DFT results

| formula | symmetry | case | theory | remark | electron work function [eV] |
|---|---|---|---|---|---|
| scandium tin telluride Sc5SnTe5 | C2/m | (010) face, 8.7 Å thin film | BEEF-vdW | - | 4.06 |
| V-Co compound V5Co8 | R-3m | (10-11) face, 7.8 Å thin film | DFT (PBEsol) | doubtful: the cells may be in different spin or electronic states, so their differences needn't come from the stated change | 4.61 |
| Ag-Cu-Al compound Ag2CuAl2 | R-3m | (10-11) face, 7.4 Å thin film | DFT (LDA) | - | 4.30 |
| Co-Pt-Ni compound CoPt2Ni3 | P3m1 | (11-20) face, 5.3 Å thin film | DFT (r2SCAN) | - | 4.70 |
| Sr-Ag compound Sr8Ag | I4/mmm | (100) face, 6.8 Å thin film | DFT (PBEsol) | - | 2.73 |
| La-Pd-Ni-Sn compound La3Pd2NiSn3 | P-62m | (10-10) face, 19.7 Å thin film | r²SCAN+rVV10 | - | 2.76 |
| Sc-Ti-Ga compound ScTi2Ga4 | I4/mmm | (101) face, 8.3 Å thin film | DFT (LDA) | - | 4.63 |
| Au-Ag compound Au5Ag | - | thin film exposing the (10-10) face, film thickness ca. 9 Å, Miller–Bravais indices {11-20} in the hexagonal parent, Ni substitution at the outermost Au positions | DFT (PBEsol) | - | 4.79 |
| thorium germanide Th2Ge | I4/mcm | (101) face, 11.6 Å thin film | DFT (r2SCAN) | - | 2.93 |
| MgRh3In2 | P-3m1 | (11-20) surface, 8.9 Å film | DFT (PBEsol) | - | 4.49 |
| Cr-Cu compound CrCu8 | I4/mmm | (100) face, 7.6 Å thin film | r²SCAN+rVV10 | - | 4.55 |
| TiTa2Te4 | C2/m | (110) surface, 3.5 Å film | PBEsol+SOC | - | 4.26 |
| ordered Hf0.6Zr0.4C | I4/mmm | (110) face, 9.3 Å thin film | r²SCAN+SOC | - | 3.97 |
| GdCu2In | - | (110) film, about 9 Å thick, with Hf for the outermost Gd | hybrid DFT (HSE06) | - | 4.39 |
| Nb-Pd-Zn compound NbPdZn2 | - | thin film exposing the (110) face, about 8 Å thick, orientation given in the ordered crystal's axes, with tantalum in place of the outermost niobium | DFT (r2SCAN) | - | 4.44 |
| Au-Ag compound Au3Ag2 | I4/mmm | (110) face, 6.1 Å thin film | DFT (PBEsol) | - | 4.92 |
| polonium | Pm-3m | (311) face, 6.0 Å thin film | optPBE-vdW | - | 4.74 |
| Ca-Pd-Au compound Ca3Pd2Au | Cmmm | (010) face, 22.2 Å thin film | r²SCAN+SOC | - | 2.79 |
| Sr-Mg-Pd compound SrMgPd | - | thin film exposing the (100) face, around 8 Å in thickness | SCAN+rVV10 | - | 3.68 |
| AgCuO2 | P21/c | (010) surface, 4.9 Å film | DFT (LDA) | - | 5.54 |
| TaW4S8Se2 | Cm | 2D sheet, 1 monolayer | r²SCAN+D3(BJ)-ATM | - | 5.74 |
| CeCoGe3 | I4mm | (100) surface, 10.6 Å film | DFT (PBEsol) | - | 4.07 |
| hafnium gallium phosphide Hf6GaP2 | P-62m | (10-10) face, 6.2 Å thin film | HISS | - | 3.85 |
| LaYBi | I4/mmm | (100) surface, 8.9 Å film | DFT (r2SCAN) | - | 3.08 |